DFT results

[r2SCAN with a full core hole] amorphous In-Zn-O with In:Zn = 1:2, O atom (neighbours Zn at 1.95 Å (which has 4 O), In at 2.09 Å (6 O), Zn at 2.18 Å (5 O), In at 2.19 Å (5 O)), defect-free, quenched sample 4, 1 eV broadening, energy scale calibrated to ZnO's measured peak (remark: such values missed their lab check; a learned potential made the glass): onset of the O K-edge absorption (where the cross-section reaches 0.25 Mb) = 531.51 eV, centroid of the O K-edge absorption (over 528 to 548 eV) = 538.54 eV, peak energy of the O K-edge absorption (1st of 2 peaks) = 533.5 eV, peak energy of the O K-edge absorption (2nd of 2 peaks) = 536.2 eV
[r2SCAN with half a core hole] amorphous Ga-Zn-O with Ga:Zn = 1:1, O atom (neighbours Ga at 1.83 Å (which has 4 O), Ga at 1.94 Å (5 O), Ga at 2.00 Å (5 O)), defect-free, quenched sample 1, 1 eV broadening, energy scale calibrated to ZnO's measured peak (remark: such values missed their lab check; a learned potential made the glass): onset of the O K-edge absorption (where the cross-section reaches 0.25 Mb) = 532.70 eV, centroid of the O K-edge absorption (over 528 to 548 eV) = 539.44 eV, peak energy of the O K-edge absorption (1st of 4 peaks) = 534.6 eV, peak energy of the O K-edge absorption (2nd of 4 peaks) = 537.5 eV, peak energy of the O K-edge absorption (3rd of 4 peaks) = 541.3 eV, peak energy of the O K-edge absorption (4th of 4 peaks) = 546.7 eV
[LAK with a full core hole on r2SCAN geometries] a-InGaZnO (In:Ga:Zn = 1:4:1), O atom (neighbours Ga at 1.87 Å (which has 5 O), Ga at 2.10 Å (5 O), In at 2.18 Å (6 O)), defect-free, quenched sample 5, 1 eV broadening, energy scale calibrated to ZnO's measured peak (remark: such values missed their lab check; a learned potential made the glass): onset of the O K-edge absorption (where the cross-section reaches 0.25 Mb) = 531.64 eV, centroid of the O K-edge absorption (over 528 to 548 eV) = 538.04 eV, peak energy of the O K-edge absorption (1st of 4 peaks) = 533.5 eV, peak energy of the O K-edge absorption (2nd of 4 peaks) = 536.7 eV, peak energy of the O K-edge absorption (3rd of 4 peaks) = 538.5 eV, peak energy of the O K-edge absorption (4th of 4 peaks) = 546.0 eV
[r2SCAN with half a core hole] amorphous InGaZnO4 quenched at 3 K/ps, O atom (neighbours Ga at 1.81 Å (which has 4 O), In at 2.05 Å (5 O), In at 2.13 Å (6 O)), defect-free, quenched sample 7, 1 eV broadening, energy scale calibrated to ZnO's measured peak (remark: such values missed their lab check; a learned potential made the glass): onset of the O K-edge absorption (where the cross-section reaches 0.25 Mb) = 531.84 eV, centroid of the O K-edge absorption (over 528 to 548 eV) = 538.77 eV, peak energy of the O K-edge absorption (1st of 2 peaks) = 536.3 eV, peak energy of the O K-edge absorption (2nd of 2 peaks) = 539.6 eV
[r2SCAN with a full core hole] amorphous In-Ga-O with In:Ga = 1:5, O atom (neighbours Ga at 1.78 Å (which has 4 O), Ga at 1.86 Å (5 O); 2.41 Å from the defect) at an O vacancy (charge +2; the missing O was bonded to 3 Ga; nearest metals Ga at 1.9 Å, Ga at 2.2 Å, Ga at 2.8 Å, Ga at 3.0 Å and Ga at 3.3 Å), 1 eV broadening, energy scale calibrated to ZnO's measured peak (remark: such values missed their lab check; a learned potential made the glass; includes a lasting rearrangement of the glass): onset of the O K-edge absorption (where the cross-section reaches 0.25 Mb) = 531.89 eV, centroid of the O K-edge absorption (over 528 to 548 eV) = 538.23 eV, peak energy of the O K-edge absorption (1st of 4 peaks) = 534.1 eV, peak energy of the O K-edge absorption (2nd of 4 peaks) = 537.4 eV, peak energy of the O K-edge absorption (3rd of 4 peaks) = 541.3 eV, peak energy of the O K-edge absorption (4th of 4 peaks) = 543.7 eV
[LAK with a full core hole on r2SCAN geometries] a-InGaZnO (In:Ga:Zn = 1:3:6), O atom (neighbours Zn at 1.97 Å (which has 4 O), Zn at 2.04 Å (4 O), In at 2.09 Å (5 O), In at 2.33 Å (6 O); 2.45 Å from the defect) at an O vacancy (charge 0; the missing O was bonded to 1 Ga and 3 Zn; nearest metals Ga at 1.4 Å, Zn at 1.7 Å, Zn at 1.8 Å, Zn at 2.5 Å and Zn at 3.5 Å), 1 eV broadening, energy scale calibrated to ZnO's measured peak (remark: such values missed their lab check; a learned potential made the glass): onset of the O K-edge absorption (where the cross-section reaches 0.25 Mb) = 531.49 eV, centroid of the O K-edge absorption (over 528 to 548 eV) = 538.43 eV, peak energy of the O K-edge absorption (1st of 3 peaks) = 533.2 eV, peak energy of the O K-edge absorption (2nd of 3 peaks) = 538.8 eV, peak energy of the O K-edge absorption (3rd of 3 peaks) = 541.4 eV
[LAK with a full core hole on r2SCAN geometries] amorphous In-Zn oxide (In:Zn = 2:1), O atom (neighbours Zn at 2.12 Å (which has 4 O), In at 2.12 Å (6 O), In at 2.19 Å (6 O), In at 2.30 Å (6 O)), defect-free, quenched sample 6, 1 eV broadening, energy scale calibrated to ZnO's measured peak (remark: such values missed their lab check; a learned potential made the glass): onset of the O K-edge absorption (where the cross-section reaches 0.25 Mb) = 531.64 eV, centroid of the O K-edge absorption (over 528 to 548 eV) = 538.15 eV, peak energy of the O K-edge absorption (1st of 3 peaks) = 533.3 eV, peak energy of the O K-edge absorption (2nd of 3 peaks) = 537.4 eV, peak energy of the O K-edge absorption (3rd of 3 peaks) = 540.4 eV
[r2SCAN with a full core hole] amorphous Ga-Zn-O with Ga:Zn = 2:1, O atom (neighbours Ga at 1.85 Å (which has 4 O), Ga at 1.88 Å (5 O), Ga at 1.93 Å (4 O); 2.61 Å from the defect) at an O vacancy (charge 0; the missing O was bonded to 2 Ga and 1 Zn; nearest metals Ga at 1.4 Å, Zn at 1.7 Å, Ga at 1.8 Å, Zn at 3.3 Å and Ga at 3.5 Å), 1 eV broadening, energy scale calibrated to ZnO's measured peak (remark: such values missed their lab check; a learned potential made the glass): onset of the O K-edge absorption (where the cross-section reaches 0.25 Mb) = 532.48 eV, centroid of the O K-edge absorption (over 528 to 548 eV) = 538.99 eV, peak energy of the O K-edge absorption (1st of 3 peaks) = 534.7 eV, peak energy of the O K-edge absorption (2nd of 3 peaks) = 537.0 eV, peak energy of the O K-edge absorption (3rd of 3 peaks) = 541.5 eV
[LAK with a full core hole on r2SCAN geometries] amorphous In-Zn-O with In:Zn = 1:3, O atom (of a hydroxyl; neighbours Zn at 1.94 Å (which has 4 O), In at 2.06 Å (6 O); H at 0.999 Å; 1.0 Å from the defect) at interstitial H (charge +1; as a hydroxyl; nearest metals Zn at 2.3 Å, Zn at 2.5 Å, In at 2.6 Å, In at 2.9 Å and Zn at 2.9 Å), 1 eV broadening, energy scale calibrated to ZnO's measured peak (remark: such values missed their lab check; a learned potential made the glass; includes a lasting rearrangement of the glass): onset of the O K-edge absorption (where the cross-section reaches 0.25 Mb) = 533.22 eV, centroid of the O K-edge absorption (over 528 to 548 eV) = 539.61 eV, peak energy of the O K-edge absorption (1st of 2 peaks) = 537.1 eV, peak energy of the O K-edge absorption (2nd of 2 peaks) = 539.0 eV
[r2SCAN with half a core hole] amorphous Ga2O3, O atom (of those within 4 Å) whose 1s level changes most at an O vacancy (charge +2) (remark: such values missed their lab check; a learned potential made the glass; some sites aren't minima in HSE06; some sites include a lasting rearrangement of the glass): onset of the O K-edge absorption (where the cross-section reaches 0.25 Mb, with 1 eV broadening, calibrated to ZnO's measured peak, mean over 39 sites) = 532.68 eV, onset of the O K-edge absorption (where the cross-section reaches 0.25 Mb, with 1 eV broadening, calibrated to ZnO's measured peak, lowest of 39 sites) = 530.69 eV, onset of the O K-edge absorption (where the cross-section reaches 0.25 Mb, with 1 eV broadening, calibrated to ZnO's measured peak, highest of 39 sites) = 533.62 eV, scatter (1σ) of the onset of the O K-edge absorption (over 39 sites) = 0.57 eV, onset of the O K-edge absorption (where the cross-section reaches 0.25 Mb, with 1 eV broadening, calibrated to ZnO's measured peak, mean over the 34 sites where it's bonded to 3 Ga) = 532.81 eV, onset of the O K-edge absorption (where the cross-section reaches 0.25 Mb, with 1 eV broadening, calibrated to ZnO's measured peak, mean over the 3 sites where it's bonded to 4 Ga) = 532.36 eV
[r2SCAN with a full core hole] a-InGaZnO (In:Ga:Zn = 10:1:1), O atom (of a hydroxyl; neighbours In at 2.01 Å (which has 5 O), In at 2.16 Å (6 O), In at 2.49 Å (5 O); H at 1.043 Å; 1.04 Å from the defect) at interstitial H (charge +1; as a hydroxyl; nearest metals In at 2.5 Å, In at 2.6 Å, In at 2.6 Å, In at 2.7 Å and In at 3.2 Å), 1 eV broadening, energy scale calibrated to ZnO's measured peak (remark: such values missed their lab check; a learned potential made the glass): onset of the O K-edge absorption (where the cross-section reaches 0.25 Mb) = 532.49 eV, centroid of the O K-edge absorption (over 528 to 548 eV) = 539.94 eV, peak energy of the O K-edge absorption (1st of 2 peaks) = 533.9 eV, peak energy of the O K-edge absorption (2nd of 2 peaks) = 541.0 eV
[r2SCAN with half a core hole] amorphous In-Ga-Zn oxide (In:Ga:Zn = 1:2:1), O atom (neighbours Ga at 1.81 Å (which has 4 O), In at 2.07 Å (4 O), In at 2.42 Å (6 O); 2.03 Å from the defect) at an O vacancy (charge +2; the missing O was bonded to 1 In and 2 Ga; nearest metals Ga at 2.0 Å, In at 2.4 Å, Ga at 3.0 Å, Ga at 3.1 Å and Ga at 3.2 Å), 1 eV broadening, energy scale calibrated to ZnO's measured peak (remark: such values missed their lab check; a learned potential made the glass): onset of the O K-edge absorption (where the cross-section reaches 0.25 Mb) = 531.31 eV, centroid of the O K-edge absorption (over 528 to 548 eV) = 538.39 eV, peak energy of the O K-edge absorption (1st of 4 peaks) = 533.2 eV, peak energy of the O K-edge absorption (2nd of 4 peaks) = 536.1 eV, peak energy of the O K-edge absorption (3rd of 4 peaks) = 538.4 eV, peak energy of the O K-edge absorption (4th of 4 peaks) = 543.8 eV
[r2SCAN with half a core hole] amorphous In-Ga-O with In:Ga = 2:1, O atom (neighbours Ga at 1.82 Å (which has 4 O), In at 2.17 Å (6 O), Ga at 2.23 Å (6 O), In at 2.28 Å (6 O)), defect-free, quenched sample 5, rearranged to a lower form, 1 eV broadening, energy scale calibrated to ZnO's measured peak (remark: such values missed their lab check; a learned potential made the glass): onset of the O K-edge absorption (where the cross-section reaches 0.25 Mb) = 532.42 eV, centroid of the O K-edge absorption (over 528 to 548 eV) = 538.62 eV, peak energy of the O K-edge absorption (1st of 2 peaks) = 535.1 eV, peak energy of the O K-edge absorption (2nd of 2 peaks) = 540.0 eV
[LAK with a full core hole on r2SCAN geometries] a-InGaZnO (In:Ga:Zn = 2:1:3), O atom (neighbours Zn at 1.90 Å (which has 2 O), Zn at 1.96 Å (4 O), Zn at 2.03 Å (5 O), Zn at 2.08 Å (4 O); 2.83 Å from the defect) at an O vacancy (charge 0; the missing O was bonded to 1 In and 2 Zn; nearest metals Zn at 1.2 Å, In at 1.8 Å, Zn at 2.5 Å, Zn at 3.3 Å and Zn at 3.3 Å), 1 eV broadening, energy scale calibrated to ZnO's measured peak (remark: such values missed their lab check; a learned potential made the glass): onset of the O K-edge absorption (where the cross-section reaches 0.25 Mb) = 531.94 eV, centroid of the O K-edge absorption (over 528 to 548 eV) = 538.30 eV, peak energy of the O K-edge absorption (1st of 2 peaks) = 534.6 eV, peak energy of the O K-edge absorption (2nd of 2 peaks) = 536.6 eV
[LAK with a full core hole on r2SCAN geometries] amorphous Ga-Zn-O with Ga:Zn = 5:1, O atom (neighbours Ga at 1.89 Å (which has 3 O), Ga at 1.98 Å (5 O), Ga at 2.06 Å (5 O); 3.02 Å from the defect) at an O vacancy (charge 0; the missing O was bonded to 3 Ga and 1 Zn; nearest metals Ga at 1.4 Å, Ga at 1.8 Å, Zn at 2.6 Å, Ga at 2.8 Å and Ga at 3.5 Å), 1 eV broadening, energy scale calibrated to ZnO's measured peak (remark: such values missed their lab check; a learned potential made the glass; includes a lasting rearrangement of the glass): onset of the O K-edge absorption (where the cross-section reaches 0.25 Mb) = 531.80 eV, centroid of the O K-edge absorption (over 528 to 548 eV) = 538.70 eV, peak energy of the O K-edge absorption (1st of 3 peaks) = 534.3 eV, peak energy of the O K-edge absorption (2nd of 3 peaks) = 539.3 eV, peak energy of the O K-edge absorption (3rd of 3 peaks) = 546.8 eV
[r2SCAN with half a core hole] a-InGaZnO (In:Ga:Zn = 2:1:1), O atom (of a hydroxyl; neighbours In at 2.08 Å (which has 6 O), In at 2.29 Å (6 O), In at 2.51 Å (7 O); H at 0.982 Å; 0.98 Å from the defect) at interstitial H (charge +1; as a hydroxyl; nearest metals Zn at 2.5 Å, In at 2.5 Å, Ga at 2.7 Å, In at 2.7 Å and In at 2.9 Å), 1 eV broadening, energy scale calibrated to ZnO's measured peak (remark: such values missed their lab check; a learned potential made the glass; includes a lasting rearrangement of the glass): onset of the O K-edge absorption (where the cross-section reaches 0.25 Mb) = 533.21 eV, centroid of the O K-edge absorption (over 528 to 548 eV) = 540.01 eV, peak energy of the O K-edge absorption (1st of 3 peaks) = 534.6 eV, peak energy of the O K-edge absorption (2nd of 3 peaks) = 538.7 eV, peak energy of the O K-edge absorption (3rd of 3 peaks) = 542.2 eV
[r2SCAN with half a core hole] amorphous Ga-Zn-O with Ga:Zn = 1:2, O atom (neighbours Zn at 1.85 Å (which has 3 O), Ga at 1.87 Å (4 O), Ga at 1.91 Å (4 O); 1.99 Å from the defect) at an O vacancy (charge +2; the missing O was bonded to 1 Ga and 2 Zn; nearest metals Zn at 1.8 Å, Ga at 1.9 Å, Zn at 2.2 Å, Ga at 3.1 Å and Zn at 3.4 Å), 1 eV broadening, energy scale calibrated to ZnO's measured peak (remark: such values missed their lab check; a learned potential made the glass; includes a lasting rearrangement of the glass): onset of the O K-edge absorption (where the cross-section reaches 0.25 Mb) = 532.23 eV, centroid of the O K-edge absorption (over 528 to 548 eV) = 539.22 eV, peak energy of the O K-edge absorption (1st of 2 peaks) = 533.7 eV, peak energy of the O K-edge absorption (2nd of 2 peaks) = 537.5 eV
[LAK with a full core hole on r2SCAN geometries] a-InGaZnO (In:Ga:Zn = 3:1:1), O atom (neighbours In at 2.10 Å (which has 5 O), In at 2.12 Å (5 O), In at 2.16 Å (6 O)), defect-free, quenched sample 8, 1 eV broadening, energy scale calibrated to ZnO's measured peak (remark: such values missed their lab check; a learned potential made the glass): onset of the O K-edge absorption (where the cross-section reaches 0.25 Mb) = 530.75 eV, centroid of the O K-edge absorption (over 528 to 548 eV) = 538.29 eV, peak energy of the O K-edge absorption (1st of 5 peaks) = 532.6 eV, peak energy of the O K-edge absorption (2nd of 5 peaks) = 536.3 eV, peak energy of the O K-edge absorption (3rd of 5 peaks) = 538.5 eV, peak energy of the O K-edge absorption (4th of 5 peaks) = 539.9 eV
[LAK with a full core hole on r2SCAN geometries] amorphous In-Zn-O with In:Zn = 5:1, O atom (neighbours Zn at 1.99 Å (which has 4 O), In at 2.10 Å (5 O), In at 2.20 Å (5 O), In at 2.38 Å (5 O); 3.97 Å from the defect) at an O vacancy (charge +2; the missing O was bonded to 4 In; nearest metals In at 2.2 Å, In at 2.2 Å, In at 2.4 Å, In at 2.4 Å and In at 3.0 Å), 1 eV broadening, energy scale calibrated to ZnO's measured peak (remark: such values missed their lab check; a learned potential made the glass): onset of the O K-edge absorption (where the cross-section reaches 0.25 Mb) = 531.42 eV, centroid of the O K-edge absorption (over 528 to 548 eV) = 538.07 eV, peak energy of the O K-edge absorption (1st of 3 peaks) = 533.3 eV, peak energy of the O K-edge absorption (2nd of 3 peaks) = 538.3 eV, peak energy of the O K-edge absorption (3rd of 3 peaks) = 540.7 eV
[r2SCAN with a full core hole] amorphous In-Ga-O with In:Ga = 3:1, O atom (neighbours In at 2.08 Å (which has 5 O), In at 2.12 Å (5 O), In at 2.12 Å (5 O); 2.68 Å from the defect) at an O vacancy (charge +2; the missing O was bonded to 3 In; nearest metals In at 2.4 Å, In at 2.6 Å, In at 2.8 Å, In at 2.8 Å and Ga at 2.9 Å), 1 eV broadening, energy scale calibrated to ZnO's measured peak (remark: such values missed their lab check; a learned potential made the glass): onset of the O K-edge absorption (where the cross-section reaches 0.25 Mb) = 531.14 eV, centroid of the O K-edge absorption (over 528 to 548 eV) = 537.99 eV, peak energy of the O K-edge absorption (1st of 4 peaks) = 533.4 eV, peak energy of the O K-edge absorption (2nd of 4 peaks) = 537.3 eV, peak energy of the O K-edge absorption (3rd of 4 peaks) = 539.6 eV, peak energy of the O K-edge absorption (4th of 4 peaks) = 544.1 eV